Calculated properties

When HgIn₂S₄ (mercury indium sulfide) (#227) is calculated with DFT-r2SCAN, the lowest energy change on exchanging the positions of two dissimilar atoms is 0.79 eV.